Q: What does HSE06 hybrid DFT give for orthorhombic potassium aurate(III) (Pmmm)?
A: The calculated direct band gap is 3.40 eV.

Task: estimate the HSE06 hybrid DFT result for orthorhombic LiPbInO₄ (Imma).
Answer: calculated direct band gap 2.68 eV, bandgap calculated with spin–orbit coupling (SOC) 2.68 eV, ρ_calc 6.92 g/cc and energy above the convex hull of competing phases 5 meV atom⁻¹

Q: What does HSE06 hybrid DFT give for orthorhombic SrMg₂O₃ (Immm)?
A: The calculated direct band gap is 4.99 eV and the ρ_calc is 4.19 g/cc.

Task: estimate the HSE06 hybrid DFT result for CdNpO4 (C2/m).
Answer: calculated direct band gap 2.67 eV and bandgap calculated with spin–orbit coupling (SOC) 2.36 eV

Task: estimate the HSE06 hybrid DFT result for triclinic CdIn₃AsTe₄ (P1).
Answer: calculated direct band gap 1.35 eV

Q: What does HSE06 hybrid DFT give for orthorhombic ScInTe₃ (Cmc2₁)?
A: The calculated direct band gap is 1.39 eV and the bandgap calculated with spin–orbit coupling (SOC) is 0.96 eV.

Q: What does HSE06 hybrid DFT give for zinc-blende ZnTe?
A: The calculated direct band gap is 2.24 eV.
Experimentally, it has a band gap of 2.3 eV (bulk).

Q: What does HSE06 hybrid DFT give for tetragonal SrZnAsF (P4/nmm)?
A: The calculated direct band gap is 1.51 eV.

Task: estimate the HSE06 hybrid DFT result for orthorhombic Pb₂In₃Br₇ (Cmc2₁).
Answer: calculated direct band gap 2.85 eV

Task: estimate the HSE06 hybrid DFT result for monoclinic Ac₅Rh₂O₁₂ (C2/m).
Answer: calculated direct band gap 0.69 eV

Task: estimate the HSE06 hybrid DFT result for tetragonal Rh₂TeO₆ (P4₂/mnm).
Answer: calculated direct band gap 1.71 eV

Task: estimate the HSE06+D3 result for monoclinic AsTeSe (C2/m).
Answer: calculated direct band gap 0.25 eV, ρ_calc 6.02 g/cc and energy above the convex hull of competing phases 48 meV atom⁻¹

Task: estimate the HSE06 hybrid DFT result for trigonal SrSi₄O₉ (P321).
Answer: calculated direct band gap 6.62 eV

Task: estimate the HSE06 hybrid DFT result for M-LiTa₃O₈.
Answer: calculated direct band gap 5.08 eV

Task: estimate the HSE06 hybrid DFT result for wurtzite aluminium nitride.
Answer: calculated direct band gap 5.63 eV
In experiments on it, the band gap is 6.28 eV (wurtzite, 300 K).

Task: estimate the HSE06 hybrid DFT result for orthorhombic lutetium sesquitelluride (Fddd).
Answer: calculated direct band gap 1.23 eV